DFT results

compound & system & theory & remark & ΔE$_{sw}$ (switching barrier) [meV per formula unit] \\
\hline
B-substituted wurtzite GaN (16.7% cation-site substitution) & (0001) layer under equibiaxial strain of +1%, one Ga$_{40}$B$_{8}$N$_{48}$ special quasi-random cell, domain-wall-free polarity inversion through the h-BN-like layered structure & HSE06 on r2SCAN+rVV10 geometries & not checked against measurements & 383.7 \\